{"formula": "VSnO2", "sg": "No. 166", "xc": "DFT (r2SCAN)", "calculated band gap [eV]": 0.00}
{"formula": "Sr2TiGeO6", "sg": "No. 225", "xc": "hybrid DFT (HSE06)", "calculated band gap [eV]": 4.46}
{"formula": "TiIrP", "sg": "No. 216", "xc": "hybrid DFT (HSE06)", "calculated band gap [eV]": 1.88}
{"formula": "AuPd2Sn", "sg": "No. 156", "case": "on the lattice of AuAg2Sn", "xc": "HSEsol+SOC", "calculated band gap [eV]": 0.00}
{"formula": "MoPtZn", "sg": "No. 99", "xc": "hybrid DFT (HSE06)", "calculated band gap [eV]": 0.00}
{"formula": "Sr2Ge4Sb3As", "sg": "No. 8", "case": "on the lattice of Sr2Sn4Sb3As", "xc": "vdW-DF3-opt1", "remark": "doubtful: the gap is so narrow that the bands may be crossed or inverted", "calculated band gap [eV]": 0.07}
{"formula": "Be2Cd4SeTe5", "sg": "No. 156", "xc": "hybrid DFT (HSE06)", "calculated band gap [eV]": 1.49}
{"formula": "YAg2In4", "sg": "No. 123", "case": "on the lattice of ScAg2In4", "xc": "hybrid DFT (HSE06)", "calculated band gap [eV]": 0.00}
{"formula": "Lu4HfZrN6", "sg": "No. 12", "xc": "hybrid DFT (HSE06)", "calculated band gap [eV]": 0.00}
{"formula": "RbAuICl", "sg": "No. 8", "case": "on the lattice of KAuICl", "xc": "hybrid DFT (HSE06)", "calculated band gap [eV]": 4.29}
{"formula": "Cu2InAlO4", "sg": "No. 10", "xc": "mBJ", "calculated band gap [eV]": 1.31}
{"formula": "Al2PSb", "sg": "No. 156", "xc": "revPBE0", "calculated band gap [eV]": 1.66}
{"formula": "CaHfF6", "sg": "No. 225", "xc": "hybrid DFT (HSE06)", "calculated band gap [eV]": 9.53}
{"formula": "Sc4GeO8", "sg": "No. 12", "xc": "DFT (PBEsol)", "calculated band gap [eV]": 3.39}
{"formula": "Ag10PtAu", "sg": "No. 69", "case": "+3% biaxial strain in the (100) plane", "xc": "HSEsol", "calculated band gap [eV]": 0.00}
{"formula": "InAl4P5", "sg": "No. 44", "case": "+4.5% shear strain between [100] and [001]", "xc": "GW (G0W0@r²SCAN)", "calculated band gap [eV]": 2.11}